Computed values

Q: What does DD-PBE0 on HSE06 geometries give for a Nb interstitial defect (Nb<sub>i</sub>) in diamond cubic Si (charge 0, spin 1/2, about C3v symmetry, nucleus: Si with 4 Si at 2.36 Å, 5.93 Å from the atom with the most spin, mean of 3 alike) (remark: sensitive to the k-mesh; the isotropic part lacks core polarization)?
A: The isotropic ²⁹Si hyperfine coupling a is -11.2 MHz and the axial ²⁹Si hyperfine coupling b (A∥ = a + 2b) is -0.82 MHz.

Q: What does PBEsol on HSE06 geometries give for a N interstitial defect (N<sub>i</sub>) in beta-SiC (3C polytype, charge +2, spin 1/2, about C2v symmetry, nucleus: Si with 4 C at 1.86 to 1.89 Å, 5.3 Å from the atom with the most spin, mean of 4 alike) (remark: the isotropic part lacks core polarization)?
A: The isotropic ²⁹Si hyperfine coupling a is -6.65 MHz and the axial ²⁹Si hyperfine coupling b (A∥ = a + 2b) is -1.20 MHz.